Crystal; Symmetry; Functional; Largest local magnetic moment (spin contribution) [μB]
tetragonal CaRuO4; I41/amd; mBEEF; 1.041